Calculated properties

ZnInGaO₄ (#160), point defect As(Zn), ordered host, defect in charge state +1; r2SCAN + T-matrix (remark: not checked against measurements; the defect's scattering is probably a little low; a charged defect's resonance can depend on the cell's size; the real, disordered material conducts heat much less well); lowest resonant phonon-scattering frequency (sharp or broad, from the scattering phase shifts) 2.1 THz